Calculated properties

optB88-vdW gives monoclinic ScGe2SbS5 [No. 8] an average volume per atom of 23 Å³/atom.